The (100) face of Cr3Si-type Nb3Sb was studied in GGA-PBEsol, where its WF equals 3.94 eV.
Within r²SCAN, the (110) surface of Y5Al3C4 (space group P4/mbm) is found to have a WF of 3.59 eV.
The (0001) face of SrCu (space group P6_3/mmc) was studied in r²SCAN+rVV10, where its WF equals 2.84 eV.
The (100) face of Ti2CO (space group I4_1/amd) was studied in r²SCAN, where its WF equals 2.74 eV.